Calculated properties

## Sn3O4F4 (space group Pbcn)
r2SCAN+rVV10 results
density: 6.05 g/cm³
energy above competing phases: 28 meV/atom
cohesive energy: 4.56 eV/atom

## NiPt₃Zn₄ (space group I4/mmm, no. 139)
r²SCAN results
density: 13.83 g/cm³
energy above competing phases: 10 meV/atom
cohesive energy: 3.98 eV/atom
states at Fermi level: 0.23 per eV per atom

## ordered BaZr₀.₅Ti₀.₅S₃ (space group Pc, no. 7)
r²SCAN results
density: 4.23 g/cm³
energy above competing phases: 28 meV/atom
cohesive energy: 5.22 eV/atom

## La₂Cu₃O₆ (space group Cmmm, no. 65)
GGA-PBEsol results
density: 6.84 g/cm³
energy above competing phases: 92 meV/atom
states at Fermi level: 0.26 per eV per atom